Compound; System; Theory; Remark; Thermochemical threshold energy at 0 K [eV]
gas-phase ion-pair formation e⁻ + GaCl2(OiPr) → GaCl(OiPr)⁺ + Cl⁻ + e⁻; -; B2GP-PLYP-D3(BJ)//ωB97X-D3(BJ); not checked against measurements; 8.10
the gas-phase dissociative ionization e⁻ + SiCl3(Me-amd) → SiCl2(Me-amd) + Cl⁺ + 2 e⁻; Me-amd: N,N'-dimethylacetamidinato; PBE0-D3(BJ)//ωB97X-D3(BJ); not checked against measurements; 17.48
dissociative electron attachment to gas-phase RuO2H yielding Ru(O)H⁻ + O; -; B2GP-PLYP-D3(BJ)//ωB97X-D3(BJ); "not checked against measurements; a ground state's spin is unsure; spin-contaminated"; 4.36
ionizing collision of an electron with a free SiF2ClBr molecule producing SiFClBr + F⁺ + 2e; -; r²SCAN-D4//ωB97X-D3(BJ); not checked against measurements; 24.04